{"compound": "extra La atom in porous organosilicate dielectric (SiCOH) with 2 CH3 : 3 Si", "system": "q = +1, cell-to-cell mean", "method": "r2SCAN", "remark": "the glass is a bond-switching model", "Bader charge on the lanthanum (La) atom before migration [e]": 2.17, "net spin moment at the initial site of the migration path [μ_B]": 0.0, "nearest-neighbour distance of La in the initial state of migration [Å]": 2.13, "elastic strain energy of the glass network at the start of migration [eV]": 9.26}